First-principles data

We ran GAM on Se substituting for P (next to 2 Ga and 2 In) in In3Ga5P2Sb6 (Pmm2) (1 in 4) (remark: doubtful: it includes the strain energy of another functional's geometry) and found that its substitution energy is -0.42 eV.

When Mo_Ti⁰ in TiMoSe₄ (Cm, monoclinic) (36-atom simulation cell) is calculated with HSE12s, the density of states within about 0.4 eV of the Fermi energy is 0.341 states/eV per atom.

When In6PAs5 (R3) is calculated with MS-B86bl, the theoretical E_LUMO − E_HOMO is 0.051 eV.

We ran optB88-vdW on Nb_Ti in TiCoNi₂Al₄ (P4/mmm, tetragonal) (substitution level 1/4) (remark: doubtful: it includes the strain energy of another functional's geometry) and found that its substitution energy is 0.46 eV.

When Ni₂Cu₂Al₃ (I4mm, tetragonal) is calculated with r2SCAN+rVV10, the density of states within about 0.4 eV of the Fermi energy is 0.338 states/eV per atom.

We ran DFT-PBEsol on Ti₂TaW₂Mo₄(100) surface (C2/m, monoclinic) (d_slab = 12.7 Å) and found that its surface energy γ is 3.33 J m-2.

When V_Mg⁰ (6-fold site) in Mg₂CuTeO₆ (P1, triclinic) (30-atom simulation cell) is calculated with DFT-r2SCAN, the average outward relaxation of the first-neighbor shell around the defect is 0.145 Å and the maximum change in position of a host atom is 0.266 Å.

When Zr₂FeRuCo₈ (P4̄m2, tetragonal) is calculated with DFT-PBEsol, the atomic volume is 12.3 Å3/atom.

When Hᵢ⁰ in BeCd₃S₂Te₂ (R3m, rhombohedral) (32-atom supercell, referenced to the pure elements) is calculated with PET-OMat-S (machine-learned potential), the energy of formation is 1.31 eV.

We ran r2SCAN+rVV10 on Scᵢ⁰ in Sc₈FeCu₂ (C2/m, monoclinic) (33-atom supercell, referenced to the pure elements) and found that its energy of formation is 2.46 eV.

When VCo2Ga3 (P4/mmm) is calculated with PET-OMat-S (machine-learned potential), the lowest zone-centre optic mode frequency (negative when imaginary) is 105.7 cm^-1.

We ran DFT-PBEsol on the (100) surface of IrGe (Pnma) (13.9 Å film) and found that its vacuum work function is 4.86 eV.

We ran r2SCAN+rVV10 on Ni_Ga in wurtzite gallium(III) arsenide (substitution level 1/18) (remark: doubtful: the moment doesn't fit the electron count, so bands are partly filled on this k-mesh) and found that its net spin magnetic moment per cell is 1.501 μ_B and its maximum atom-resolved spin moment is 0.910 μ_B.

We ran SevenNet-0 (machine-learned potential) on Co₂PdNi (P6̄m2, hexagonal) and found that its lowest zone-centre optic mode frequency (negative when imaginary) is 52.87 cm^-1.

When a (110) film of MgScZr2 (about 9 Å thick) is calculated with DFT-PBEsol, the density of states within about 0.2 eV of the Fermi energy is 1.445 states/eV per atom.

We ran DFT-PBEsol on aluminum(001) surface (d_slab = 6.0 Å) and found that its density of states within about 0.2 eV of the Fermi energy is 0.451 states/eV per atom.